| Crystal | Symmetry | System | Functional | Theoretical energy band gap [eV] |
|---|---|---|---|---|
| Na2PbCdCl6 | R3 | - | DFT (PBEsol) | 3.3 |
| Hg$_3$SeTe$_2$ | P3m1 | lattice parameters set to Cd$_3$SeTe$_2$ values | mBJ | 0.0 |
| InBNP | P3m1 | at 5 GPa | hybrid DFT (HSE06) | 0.8 |
| Sc$_3$S$_4$ | I4/mmm | - | vdW-DF2 | 0.0 |